Simulation summary

formula  case  theory  remark  result
GaSe multilayer (N = 4) with stacking sequence (AbbA)(BaaB)(AbbA)(BaaB)  site order: bottom to top, uppercase = anion  LDA  not checked against measurements  interlayer distance between the facing atomic planes of layers 1 and 2 from the bottom 3.141 angstrom; interlayer distance between the facing atomic planes of layers 2 and 3 from the bottom 3.140 angstrom; interlayer distance between the facing atomic planes of layers 3 and 4 from the bottom 3.141 angstrom
WS$_2$ 6-layer with stacking sequence AbA/BcB/AbA/CaC/BcB/CaC  site order: bottom to top, uppercase = anion  optB86b-vdW  not checked against measurements  interlayer distance between the facing atomic planes of layers 1 and 2 from the bottom 3.066 angstrom; interlayer distance between the facing atomic planes of layers 2 and 3 from the bottom 3.065 angstrom; interlayer distance between the facing atomic planes of layers 3 and 4 from the bottom 3.065 angstrom; interlayer distance between the facing atomic planes of layers 4 and 5 from the bottom 3.065 angstrom; interlayer distance between the facing atomic planes of layers 5 and 6 from the bottom 3.068 angstrom